First-principles data

formula, space group, case, functional, remark, surface energy σ [J m-2]
tetragonal CaCu2GeSe4, "I-42m, no. 121", "(100) face, film 9.1 angstroms in thickness", PBEsol, -, 0.7
monoclinic Sc2Pd2Ge (scandium palladium germanide), "C2/c, no. 15", "(100) face, film 8.5 angstroms in thickness", PET-OMat-S (machine-learned potential), -, 1.3
Ag2HgSnS3Te, Cm, "(010) surface, 16.3 Å film", HISS, doubtful: it includes the strain energy of another functional's geometry, 0.3
rhombohedral Sc3O (scandium oxide), "R-3c, no. 167", "(10-10) face, film 8.1 angstroms in thickness", MACE-MPA-0 (machine-learned potential), -, 1.4
tetragonal Pt2CuGa intermetallic, "I4/mmm, no. 139", "(100) face, film 9.9 angstroms in thickness", r2SCAN, -, 1.8
tetragonal IrGaAl4 intermetallic, "I41/amd, no. 141", "(010) face, film 10.5 angstroms in thickness", r2SCAN, -, 1.4
monoclinic CaO2 (calcium oxide), "C2/c, no. 15", "(010) face, film 7.1 angstroms in thickness", WC, -, 1.4
MgCd4Se2Te3, Cm, "(010) surface, 4.5 Å film", MACE-MPA-0+D3(BJ) (machine-learned potential), -, 0.4
orthorhombic La2AlSi (lanthanum aluminum silicide), "Amm2, no. 38", "(010) face, film 6.7 angstroms in thickness", PBEsol, -, 1.2
cubic TiNb3 intermetallic, "Fm-3m, no. 225", "(110) face, film 9.2 angstroms in thickness", HSE06, doubtful: it includes the strain energy of another functional's geometry, 2.1
monoclinic Mg3PdIn intermetallic, "C2/m, no. 12", "(001) face, film 8.7 angstroms in thickness", SevenNet-l3i5 (machine-learned potential), -, 0.4
rhombohedral BeZn3Se4 (beryllium zinc selenide), "R3m, no. 160", "(11-20) face, film 7.8 angstroms in thickness", r2SCAN+rVV10, -, 0.5
PtPd3Ni4, I4/mmm, "(100) surface, 9.4 Å film", r2SCAN, -, 2.0
Cs2PuO2Cl4, C2/m, "(001) surface, 17.7 Å film", r2SCAN, doubtful: it includes the strain energy of another functional's geometry, -0.1
trigonal GaO3Si, "P-31m, no. 162", "(11-20) face, film 4.7 angstroms in thickness", PBEsol, "doubtful: the cells may differ in a second way, such as a distortion that only some of them made, so their differences needn't come from the stated change", 1.0
rhombohedral Pt2AgB (platinum silver boride), "R3m, no. 160", "(11-20) face, film 9.1 angstroms in thickness", r2SCAN, -, 1.4